First-principles data

crystal  space group  system  theory  remark  result
CuSb2AlTe5  P3m1  -  DFT (LDA)  doubtful: the average over energy may be far from the value at the Fermi level itself, and can even change the other way  DOS near E_F (about ±0.4 eV) 0.250 states/eV per atom
Cd3SSeTe  P3m1, #156  -1.5% biaxial strain in the (0001) plane, indexed on the ordered cell  r2SCAN+rVV10  -  calculated widest gap in the density of states around E_F 0.297 eV; calculated HOMO-LUMO energy gap ΔE_HL 0.297 eV